Simulation summary

According to r²SCAN+rVV10, Cd incorporated on the Mo sublattice (CdMo) in 2H-molybdenum diselenide (P6₃/mmc) (remark: this charge state isn't settled) has a net atomic charge of Cd from Bader analysis, defect charge state 0 of 0.75 e, a net atomic charge of Cd from Bader analysis, defect charge state -1 of 0.78 e and a net atomic charge of Cd from Bader analysis, defect charge state -2 of 0.79 e.